DFT results

HSE06 gives CaPb3O2Po2 (space group Imma) a ρ of 8.487 g/cc, a ⟨dNN⟩ of 2.594 Å, a lattice parameter along the a axis of 6.767 Å, a cell parameter along the b axis of 6.783 Å, a lattice parameter c of 18.96 Å and an average nearest-neighbor distance for lead atoms of 2.450 Å.
PBEsol predicts that DyTi2In3Ga intermetallic (space group Fmm2) has a ρ of 7.882 g/cc, a ⟨dNN⟩ of 2.833 Å, a lattice parameter along the a axis of 5.596 Å, a cell parameter along the b axis of 9.953 Å, a lattice parameter c of 10.17 Å and an average bond length from Ga to its 9 closest atoms of 2.878 Å.
HSE06 gives ordered Ba0.875Sr0.125S (space group P-6m2) a ρ of 4.270 g/cc, a ⟨dNN⟩ of 3.148 Å, a lattice parameter along the a axis of 8.734 Å, a lattice parameter c of 7.684 Å, an average bond length from Ba to its 6 closest atoms of 3.177 Å and an average bond length from Sr to its 6 closest atoms of 3.119 Å.
HSE06 predicts that the thallium indium scandium oxide TlIn3Sc4O8 (space group Pm) has a ρ of 5.114 g/cc, a ⟨dNN⟩ of 2.103 Å, a lattice parameter along the a axis of 5.462 Å, a cell parameter along the b axis of 6.061 Å, a lattice parameter c of 8.402 Å and a conventional unit cell angle β of 90.55 °.
PBEsol gives Fe5Si2Ge (space group I4/mmm) a ρ of 7.964 g/cc, a ⟨dNN⟩ of 2.399 Å, a lattice parameter along the a axis of 5.549 Å, a lattice parameter c of 5.526 Å, an average bond length from Si to its 8 closest atoms of 2.399 Å and an average bond length from Ge to its 8 closest atoms of 2.399 Å.
PBEsol predicts that ZnMg5GeO8 (space group Immm) has a ρ of 4.313 g/cc, a ⟨dNN⟩ of 2.013 Å, a lattice parameter along the a axis of 5.951 Å, a cell parameter along the b axis of 5.957 Å, a lattice parameter c of 8.418 Å and an average bond length from Mg to its 6 closest atoms of 2.107 Å.
PBEsol gives TiRePd5Cu (space group Immm) a ρ of 12.18 g/cc, a ⟨dNN⟩ of 2.707 Å, an average bond length from Ti to its 12 closest atoms of 2.715 Å and an average bond length from Re to its 12 closest atoms of 2.715 Å.
r²SCAN predicts that Zr8Sn3SiGe4 (space group Cm) has a ρ of 7.201 g/cc, a ⟨dNN⟩ of 2.740 Å, a lattice parameter along the a axis of 11.08 Å, a cell parameter along the b axis of 8.068 Å, a lattice parameter c of 9.114 Å and a conventional unit cell angle β of 127.3 °.
HSE06 predicts that ordered Mg0.25Zn0.75Se0.125S0.375Te0.5 (space group Fmm2) has a ρ of 4.591 g/cc, a ⟨dNN⟩ of 2.503 Å, a lattice parameter along the a axis of 8.313 Å, a cell parameter along the b axis of 8.366 Å, a lattice parameter c of 23.43 Å and an average bond length from Se to its 4 closest atoms of 2.538 Å.
r²SCAN gives ordered La2Ru2Al0.5Ga0.5 (space group C2) a ρ of 7.917 g/cc, a ⟨dNN⟩ of 2.592 Å, a lattice parameter along the a axis of 10.16 Å, a cell parameter along the b axis of 5.930 Å, a lattice parameter c of 7.885 Å and a conventional unit cell angle β of 111.1 °.
r²SCAN gives the lanthanum palladium platinum germanide La3PdPtGe2 (space group C2/c) a ρ of 8.040 g/cc, a ⟨dNN⟩ of 2.799 Å, a lattice parameter along the a axis of 6.197 Å, a cell parameter along the b axis of 18.57 Å, a lattice parameter c of 6.199 Å and a conventional unit cell angle β of 91.22 °.
HSE06 predicts that Rb2CuAuBr6 (space group I4/mmm) has a ρ of 4.529 g/cc, a ⟨dNN⟩ of 2.692 Å, a lattice parameter along the a axis of 7.666 Å, a lattice parameter c of 11.37 Å and an average nearest-neighbor distance for bromine atoms of 2.404 Å.
r2SCAN+D3(BJ) gives ordered Bi2Te2Se0.5S0.5 (space group P2/m) a ρ of 7.470 g/cc, a ⟨dNN⟩ of 3.032 Å, a lattice parameter along the a axis of 7.411 Å, a cell parameter along the b axis of 4.277 Å, a lattice parameter c of 10.51 Å and a conventional unit cell angle β of 103.6 °.
Measurements on SrHfO3 (orthorhombic perovskite, Pnma) find a density of 7.6 g/cm³. HSE06 gives SrHfO3 (space group Cmcm) a ρ of 4.989 g/cc, a ⟨dNN⟩ of 2.036 Å, a lattice parameter along the a axis of 5.923 Å, a cell parameter along the b axis of 12.34 Å, a lattice parameter c of 5.720 Å and an average bond length from Sr to its 5 closest atoms of 2.486 Å.
r²SCAN gives ordered RhAl0.625Ga0.375 (space group P1) a ρ of 8.761 g/cc, a ⟨dNN⟩ of 2.509 Å, a lattice parameter along the a axis of 6.781 Å, a cell parameter along the b axis of 6.787 Å, a lattice parameter c of 6.791 Å and an average bond length from Al to its 13 closest atoms of 2.754 Å.
r²SCAN gives MnRh6Cd5 intermetallic (space group Cmmm) a ρ of 10.63 g/cc, a ⟨dNN⟩ of 2.704 Å, a lattice parameter along the a axis of 4.489 Å, a cell parameter along the b axis of 13.48 Å, a lattice parameter c of 6.372 Å and an average bond length from Cd to its 8 closest atoms of 2.769 Å.